Calculated properties

| crystal | space group | theory | result |
|---|---|---|---|
| ZnZrRh | P4/nmm | HSEsol | density of states within about 0.4 eV of the Fermi level 0.424 states/eV per atom |
| GaAl2AsN2 | P3m1 | rSCAN | density of states within about 0.4 eV of the Fermi level 0.115 states/eV per atom |
| Ti5MoAl2C4 | P3m1 | r2SCAN+SOC | density of states within about 0.4 eV of the Fermi level 0.316 states/eV per atom |
| lanthanum disilicide | P6/mmm | r2SCAN-L | density of states within about 0.4 eV of the Fermi level 0.620 states/eV per atom |
| Ca8CoPt | Fm-3m | r2SCAN-L | density of states within about 0.4 eV of the Fermi level 0.750 states/eV per atom |
| WAsO4 | Amm2 | HSE06 | density of states within about 0.4 eV of the Fermi level 0.301 states/eV per atom |
| TaPt2S3TeSe2 | Cm | rVV10 | density of states within about 0.4 eV of the Fermi level 0.410 states/eV per atom; shear modulus (Hill average) 22.13 GPa; Young's modulus (Hill average) 56.51 GPa; highest zone-centre vibration of the computed cell 353.2 cm⁻¹; energy of mixing from TaPt2S3Se3 and TaPt2S3Te3 in the Cm structure -22.09 meV/atom; Poisson's ratio (Hill average) 0.277 |
| ordered Ba0.5Ca0.5Mg | C2/m | r²SCAN | density of states within about 0.4 eV of the Fermi level 0.862 states/eV per atom |